Simulation summary

Q: What does PET-OMAD-S+D3(BJ) (machine-learned potential) give for GaBNAs (No. 187)?
A: The arithmetic mean of the Voigt and Reuss shear moduli is 34.90 GPa, the Hill Young's modulus EH is 91.54 GPa, the C11 is 376.3 GPa, the C12 is 152.0 GPa, the C13 is 6.00 GPa and the C33 is 41.28 GPa.

Task: estimate the SevenNet-l3i5 (machine-learned potential) result for BaScHg₂Al₂ (No. 164).
Answer: arithmetic mean of the Voigt and Reuss shear moduli 17.61 GPa, Hill Young's modulus EH 47.32 GPa, C11 93.32 GPa, C12 48.05 GPa, C13 34.36 GPa and C33 55.73 GPa

Task: estimate the PET-OMat-S (machine-learned potential) result for NaInZrSe₃ (No. 11).
Answer: arithmetic mean of the Voigt and Reuss shear moduli 16.31 GPa, Hill Young's modulus EH 39.89 GPa, Poisson's ratio (Voigt–Reuss–Hill average) 0.223, longitudinal sound speed in the polycrystalline material 3.056 km/s, transverse wave speed cT in a polycrystalline solid 1.825 km/s and θD^el 202.1 K

Q: What does MACE-MPA-0 (machine-learned potential) give for SrCo2GeP (I4mm)?
A: The arithmetic mean of the Voigt and Reuss shear moduli is 37.74 GPa, the Hill Young's modulus EH is 96.09 GPa, the C11 is 144.5 GPa, the C12 is 44.42 GPa, the C13 is 53.81 GPa and the C33 is 73.31 GPa.

Task: estimate the SevenNet-0 (machine-learned potential) result for ZrV₂C₂ (No. 166).
Answer: arithmetic mean of the Voigt and Reuss shear moduli 89.56 GPa, Hill Young's modulus EH 231.8 GPa, C11 299.4 GPa, C12 112.4 GPa, C13 139.7 GPa and C33 311.7 GPa

Task: estimate the PBEsol result for Cs2RbTlPd2S4 (Cm).
Answer: arithmetic mean of the Voigt and Reuss shear moduli 8.28 GPa, Hill Young's modulus EH 22.53 GPa, highest zone-center phonon frequency of the computed cell 320.6 cm^-1, mixing energy relative to CsRbPdS₂ and CsTlPdS₂ in the Imm2 structure -2.448 meV atom⁻¹, Poisson's ratio (Voigt–Reuss–Hill average) 0.361 and longitudinal sound speed in the polycrystalline material 2.623 km/s

Q: What does PBEsol give for RbZn4P3 (R-3m)?
A: The arithmetic mean of the Voigt and Reuss shear moduli is 34.11 GPa, the Hill Young's modulus EH is 85.31 GPa, the C11 is 127.7 GPa, the C12 is 42.47 GPa and the C13 is 24.13 GPa.

Q: What does HSE06 give for ZrAuGe₂ (No. 129)?
A: The arithmetic mean of the Voigt and Reuss shear moduli is 61.45 GPa, the Hill Young's modulus EH is 158.7 GPa, the C11 is 198.9 GPa, the C12 is 110.8 GPa, the C13 is 87.97 GPa and the C33 is 176.7 GPa.

Q: What does PET-OMat-S (machine-learned potential) give for Cd₆S₅Te (No. 8)?
A: The arithmetic mean of the Voigt and Reuss shear moduli is 15.61 GPa, the Hill Young's modulus EH is 42.33 GPa, the Poisson's ratio (Voigt–Reuss–Hill average) is 0.356, the longitudinal sound speed in the polycrystalline material is 3.807 km/s, the transverse wave speed cT in a polycrystalline solid is 1.802 km/s and the θD^el is 199.5 K.

Q: What does PBEsol give for Sc2InAlN4 (C2/m)?
A: The arithmetic mean of the Voigt and Reuss shear moduli is 129.0 GPa, the Hill Young's modulus EH is 321.0 GPa, the Poisson's ratio (Voigt–Reuss–Hill average) is 0.244, the longitudinal sound speed in the polycrystalline material is 8.303 km/s and the transverse wave speed cT in a polycrystalline solid is 4.833 km/s.

Task: estimate the SevenNet-l3i5 (machine-learned potential) result for Cu2InGaTe2Se2 (Fmm2).
Answer: arithmetic mean of the Voigt and Reuss shear moduli 19.84 GPa, Hill Young's modulus EH 52.88 GPa, Poisson's ratio (Voigt–Reuss–Hill average) 0.333, longitudinal sound speed in the polycrystalline material 3.745 km/s, transverse wave speed cT in a polycrystalline solid 1.874 km/s and θD^el 209.6 K

Task: estimate the PET-MAD-S 1.6 (machine-learned potential) result for Mg₃CuS₃Se (No. 8).
Answer: arithmetic mean of the Voigt and Reuss shear moduli 15.80 GPa, Hill Young's modulus EH 43.41 GPa, Poisson's ratio (Voigt–Reuss–Hill average) 0.374, longitudinal sound speed in the polycrystalline material 5.198 km/s, transverse wave speed cT in a polycrystalline solid 2.335 km/s and θD^el 278.5 K

Task: estimate the PBEsol result for MgSc₂GeO₆ (No. 146).
Answer: arithmetic mean of the Voigt and Reuss shear moduli 84.24 GPa, Hill Young's modulus EH 216.3 GPa, C11 314.4 GPa, C12 147.4 GPa and C13 93.85 GPa

Task: estimate the PET-OMAD-S (machine-learned potential) result for CuAgZnTiS₄ (No. 82).
Answer: arithmetic mean of the Voigt and Reuss shear moduli 20.03 GPa, Hill Young's modulus EH 55.32 GPa, C11 98.55 GPa, C12 71.34 GPa, C13 67.55 GPa and C33 89.93 GPa

Q: What does PBEsol give for Sr₃Al₂S₆ (No. 139)?
A: The arithmetic mean of the Voigt and Reuss shear moduli is 17.37 GPa, the Hill Young's modulus EH is 47.52 GPa, the C11 is 82.27 GPa, the C12 is 78.76 GPa, the C13 is 27.95 GPa and the C33 is 108.2 GPa.

Task: estimate the MACE-MPA-0 (machine-learned potential) result for Ti₂Zn₃Ga (No. 25).
Answer: arithmetic mean of the Voigt and Reuss shear moduli 76.61 GPa, Hill Young's modulus EH 186.7 GPa, Poisson's ratio (Voigt–Reuss–Hill average) 0.218, longitudinal sound speed in the polycrystalline material 5.680 km/s, transverse wave speed cT in a polycrystalline solid 3.410 km/s and θD^el 453.5 K